According to PBEsol, the (110) surface of Sc2InAlN4 (space group P4/mmm) (6.7 Å film) has an electron affinity χ of 3.58 eV.